PBEsol gives MgSrP2O7 [C2] a formation enthalpy of -2.73 eV per atom. PBEsol predicts that Hf3Sc3Ru4Ni2 intermetallic [I4/mmm] has a formation enthalpy of -0.63 eV per atom. PBEsol gives Ti2GaSi3 (titanium gallium silicide) [Amm2] a formation enthalpy of -0.62 eV per atom. MACE-MPA-0 (machine-learned potential) gives HfTaV2Ge2 (hafnium tantalum vanadium germanide) [Cmcm] a formation enthalpy of -0.48 eV per atom. PBEsol gives GaBiTe2 (gallium bismuth telluride) [R-3m] a formation enthalpy of -0.20 eV per atom. r2SCAN+rVV10 gives Pd3Te2 (palladium telluride) [R32] a formation enthalpy of -0.39 eV per atom. PBEsol gives In5N3P2 [R3m] a formation enthalpy of 0.08 eV per atom. r2SCAN predicts that Rh2Co5Ni intermetallic [R3m] (remark: doubtful: it includes the strain energy of another functional's geometry) has a formation enthalpy of 0.05 eV per atom. PET-OMat-S (machine-learned potential) predicts that V7Fe6 intermetallic [R-3m] has a formation enthalpy of -0.12 eV per atom. PBEsol predicts that Sr3SiO5 [P4/ncc] has a formation enthalpy of -3.04 eV per atom. SevenNet-0 (machine-learned potential) gives Pt3Au intermetallic [Pmmm] a formation enthalpy of 0.05 eV per atom. WC gives ZnGa2SnN4 (zinc gallium tin nitride) [Pmm2] (remark: doubtful: it includes the strain energy of another functional's geometry) a formation enthalpy of -0.22 eV per atom. PBEsol+D3(BJ) predicts that an atomically thin sheet of HBiSe2O6 [Cmc21] (thickness 1 layer) (remark: doubtful: it includes the strain energy of another functional's geometry) has a formation enthalpy of -0.78 eV per atom. r2SCAN predicts that PtNi2Cu3Al6 intermetallic [I4mm] has a formation enthalpy of -0.52 eV per atom. r2SCAN gives W2BC2 [Imm2] a formation enthalpy of 0.49 eV per atom. PET-OMAD-S (machine-learned potential) gives Ta4HfC2N2 [C2/m] a formation enthalpy of -0.98 eV per atom. LDA gives Au4Pd3 intermetallic [Immm] (remark: doubtful: it includes the strain energy of another functional's geometry) a formation enthalpy of -0.06 eV per atom. PET-MAD-S 1.6+D3(BJ) (machine-learned potential) gives an atomically thin sheet of Bi2Sb4Se3Te6 [Cm] (thickness 1 layer) a formation enthalpy of -0.20 eV per atom. r2SCAN predicts that Hf4NiSi (hafnium nickel silicide) [P4/mcc] has a formation enthalpy of -0.52 eV per atom. r2SCAN predicts that BZrN2Cl [I-4m2] has a formation enthalpy of -1.39 eV per atom. PBEsol predicts that Sc4HfTi3Ir6 [Cm] has a formation enthalpy of -0.84 eV per atom. rMS-RPBEl predicts that SrSc2S3O [Cmc21] (remark: doubtful: it includes the strain energy of another functional's geometry) has a formation enthalpy of -2.21 eV per atom. rev-vdW-DF2 gives ordered Hf0.5Ti0.5Te0.5SSe0.5 [P1] a formation enthalpy of -1.27 eV per atom. vdW-DF-cx gives CuSbSF2 [Cmcm] (remark: doubtful: it relaxed to a cell whose proportions differ from the given one's by over 8%) a formation enthalpy of -1.30 eV per atom. PET-OMat-S (machine-learned potential) predicts that LaTl2BiSe4 (lanthanum thallium bismuth selenide) [P2/m] has a formation enthalpy of -0.95 eV per atom. r2SCAN gives CsRb2Au3Sb2 (cesium rubidium gold antimonide) [R-3m] a formation enthalpy of -0.58 eV per atom. PBEsol predicts that VTi7CN7 [R3m] has a formation enthalpy of -1.71 eV per atom. optB88-vdW gives Sc2Ni3Zn intermetallic [P63/mmc] (remark: doubtful: it includes the strain energy of another functional's geometry) a formation enthalpy of -0.55 eV per atom. PBEsol gives InSn2 intermetallic [I4/mmm] a formation enthalpy of 0.00 eV per atom. HSE06 predicts that CrN2 [P-6m2] (remark: doubtful: it includes the strain energy of another functional's geometry) has a formation enthalpy of 0.02 eV per atom. HSE06 predicts that Au6AgIn3 [P21/m] (remark: doubtful: it includes the strain energy of another functional's geometry) has a formation enthalpy of -0.14 eV per atom. AM05 predicts that CuNb6AsP [P-6] has a formation enthalpy of -0.42 eV per atom.